First-principles data

## 4H-SiC(0001), with one OH on each top Si atom, reaction O-H* + Hf(MeCp)2Me(OMe) → O-Hf(MeCp)2(OMe)* + CH4 (Hf(MeCp)2Me(OMe) = methoxo(methyl)bis(methylcyclopentadienyl)hafnium), 0.98 nm² cell
r²SCAN+rVV10 results
remark: on the hexagonally stacked one of this polytype's two terraces
Hf-O distance of the bond formed in the reaction, in the product geometry: 2.11 Å